First-principles data

UEr3Tl3S8 in R-3m, No. 166 by r2SCAN+rVV10 → net moment without 4f moments 2 μB per formula unit, magnetisation without 4f moments 0.058 T
Zn3Au4Cu4 in Immm, No. 71 by DFT-r2SCAN → colour CIELAB (L*) 90, colour CIELAB (a*) 1, colour CIELAB (b*) 20, colour CIELAB (C*) 20
TcH6F12 in R-3, No. 148 by r2SCAN+rVV10 → electron density of states mass 31 m_e, effective density of conduction states at 300 K 4.4e+21 per cm³, distance to the next conduction band of its spin 0.00 eV, distance to the conduction bottom of the other spin 0.42 eV, hole density of states mass 15 m_e, effective density of valence states at 300 K 1.5e+21 per cm³
AlIr2Sc2 in Immm, No. 71 by DFT-r2SCAN (remark: metallic, and in good metals electrons carry most of the heat) → bulk over shear modulus 3.07, longitudinal sound speed 4.85 km/s, transverse sound speed 2.31 km/s, mean sound speed 2.60 km/s, Debye temperature 297 K, minimum lattice thermal conductivity 0.78 W/(m K)